Computed values

Q: What does HSE give for a substitutional Au impurity at the Al site in w-aluminium nitride (charge +2, spin 1, about C3v symmetry, nucleus: Al with 4 N at 1.86 to 1.89 Å, 1.89 Å from the atom with the most spin, mean of 6 alike)?
A: The quadrupole coupling eQVzz/h of ²⁷Al is 4.92 MHz, the field-gradient asymmetry η is 0.61, the net spin on the atom (in its Voronoi cell) is 0.005 electrons, the net s spin on the atom (in its PAW sphere) is -0.001 electrons, the net p spin on the atom (in its PAW sphere) is -0.001 electrons and the net d spin on the atom (in its PAW sphere) is 0.005 electrons.